{"formula": "amorphous LaAlO3", "case": "one He atom, at one cell's bottleneck, in a ring of 3 Al, 1 La and 4 O atoms, centred 2.04 Å from the nearest atom of the undisturbed glass, closest contact He to O 2.20 Å", "xc": "r2SCAN+rVV10", "remark": "a learned potential made the glass", "distance covered in the barrier-crossing hop [Å]": 2.7, "max net atomic shift over the hop (glass atoms only) [Å]": 0.2, "diffusion barrier of that individual hop from its less stable site, with coarser settings [eV]": 0.36, "ΔE‡ for that one hop from the deeper to the shallower site (coarser settings) [eV]": 0.46}
{"formula": "amorphous GeO2", "case": "one H2 molecule, at one cell's bottleneck, in a ring of 9 Ge and 9 O atoms, centred 2.29 Å from the nearest atom of the undisturbed glass, closest contact H to O 2.42 Å", "xc": "r2SCAN+rVV10", "remark": "a learned potential made the glass; the top is approximate, as no saddle converged", "distance covered in the barrier-crossing hop [Å]": 6.4, "max net atomic shift over the hop (glass atoms only) [Å]": 0.4, "diffusion barrier of that individual hop from its less stable site, with coarser settings [eV]": 0.24, "ΔE‡ for that one hop from the deeper to the shallower site (coarser settings) [eV]": 0.32}